Calculated properties

When Ba2N2H [C2/c] (under biaxial strain of +2% in the (001) plane, other dimensions fixed) is calculated with HSE06, the density of states within about 0.2 eV of the Fermi level is 0.151 states/eV per atom. When Ti4WCu3 [P4/mmm] is calculated with PBEsol, the density of states within about 0.2 eV of the Fermi level is 1.006 states/eV per atom, the spin polarisation near the Fermi level is 0.16 %, the shear modulus (Hill average) is 53.14 GPa, the Young's modulus (Hill average) is 142.8 GPa, the elastic constant C11 is 208.5 GPa and the elastic constant C12 is 142.5 GPa. We ran r²SCAN-L on Zr2S [P-3m1] and found that its density of states within about 0.2 eV of the Fermi level is 0.356 states/eV per atom and its mean Fermi velocity is 3.849 10⁵ m/s. When Ge3Si2C [I-4m2] (P = 2.5 GPa) is calculated with r2SCAN, the density of states within about 0.2 eV of the Fermi level is 0.023 states/eV per atom.